DFT results

With DFT-r2SCAN, we obtain for cleavage along a (0001) plane doped with Hf at Ru sites in Ru (ruthenium) (space group P6_3/mmc) (Hf areal density 3.95 nm⁻², i.e. 1 per 4 in-plane primitive cells, uncharged cell, interlayer spacing 2.13 Å at the cut) (remark: not checked against measurements) a change in work of separation per Hf solute atom vs. the undoped crystal, without surface relaxation of -0.51 eV, a maximum traction under rigid separation of 36.6 GPa and a relative change in maximum cleavage stress compared with the pristine crystal of -7.7 %.